With r2SCAN on r2SCAN+rVV10 geometries, we obtain for a C atom (in CH3; bonded to 3 H, and to Pd of the surface; one of 2 alike) of reacted GaMe3 (split into CH3Ga (on Pd) and 2 × CH3 (on Pd)) on bare Pd(111) slab (coverage 0.95 × 10¹⁴ cm⁻²) (remark: other products may be lower) a Bader charge of C (ground state) of -0.18 e, a Bader charge of C (with the core hole, counting its charge) of -1.08 e and an adsorbate's gain of Bader electrons with the core hole (which overstates the charge transfer) of 0.81.

Calculations on a C atom (in CH3In; bonded to 3 H and In) of reacted InMe3 (split into CH3In (on N) and 2 × CH3 (on Si)) on bare β-Si3N4(10-10) (coverage 0.76 per nm²) with r2SCAN on r2SCAN+rVV10 geometries (remark: other products may be lower) yield a Bader charge of C (ground state) of -0.38 e, a Bader charge of C (with the core hole, counting its charge) of -1.22 e and an adsorbate's gain of Bader electrons with the core hole (which overstates the charge transfer) of 0.34.

Calculations on a C atom (bonded to H, 2 C and Co, and to Rh of the surface) of intact adsorbed CoCp2 on bare Rh(111) (coverage 1.01 per nm²) with r2SCAN on r2SCAN+rVV10 geometries (remark: partly dissociated, with a bond stretched by over 18%; includes a rearrangement of the slab) yield a Bader charge of C (ground state) of -0.11 e, a Bader charge of C (with the core hole, counting its charge) of -1.06 e and an adsorbate's gain of Bader electrons with the core hole (which overstates the charge transfer) of 0.95.

Calculations on a C atom (in C5H5Mn; bonded to H, 2 C and Mn; one of 5 alike) of the adsorbed product of the step Si-H* + MnCp2 → Si-Mn(C5H5)* + CpH on Si(100)-(2×1):H with H–Si–Si–H dimers (coverage 0.85 × 10¹⁴ cm⁻²) with r2SCAN on r2SCAN+rVV10 geometries (remark: the product may have lower forms) yield a Bader charge of C (ground state) of -0.18 e, a Bader charge of C (with the core hole, counting its charge) of -1.24 e and an adsorbate's gain of Bader electrons with the core hole (which overstates the charge transfer) of 0.28.